Within r2SCAN meta-GGA, ordered Ta$_{0.5}$Nb$_{0.5}$As$_{0.5}$P$_{0.5}$ (Imm2) (-0.75% biaxial strain in the (001) plane) (remark: doubtful: the average over energy may be far from the value at the Fermi level itself, and can even change the other way) is found to have a density of states within about 0.2 eV of the Fermi level of 0.144 states/eV per atom.
ordered Hf$_{0.5}$Ti$_{0.5}$O$_{2}$ (Pmmm) (+2% biaxial strain in the (001) plane, other dimensions held) was studied in r2SCAN meta-GGA, where its mean distance to the nearest neighbour equals 2.030 Å, its shortest distance from Ti to its first shell of neighbours equals 2.015 Å and its longest distance from Ti to its first shell of neighbours equals 2.053 Å.
Within r²SCAN+rVV10, Ag2InSn (Cmmm) (-1% biaxial strain in the (010) plane) is found to have a mean Fermi velocity of 11.95 10⁵ m/s.
Within rev-vdW-DF2, Co$_{8}$RuPd (P2/m) (-3% biaxial strain in the (010) plane) is found to have a density of states within about 0.2 eV of the Fermi level of 1.339 states/eV per atom, a spin polarisation near the Fermi level of -28.41 % and a largest spin moment on one atom of 1.611 μB.
α′-Ag3In (Pm-3m) was studied in PBE+D3(BJ) (remark: without LO-TO splitting), where its top optical phonon equals 163 cm⁻¹.
ordered Ge$_{0.5}$Sn$_{0.5}$O$_{2}$ (Cmmm) (-1.5% uniaxial strain along [010]) was studied in DFT (PBEsol), where its energy relative to the unstrained cell equals 3.400 meV/atom and its uniaxial stress, positive in tension equals -6.367 GPa.
MoSnS$_{2}$Se$_{2}$ (P-6m2) (+2% biaxial strain in the (0001) plane) was studied in rev-vdW-DF2, where its volume equals 22.0 Å³ per atom.
Sn$_{2}$VS$_{6}$ (P-3m1) (at 1 GPa) was studied in rev-vdW-DF2, where its net moment equals 0.11 μB per atom.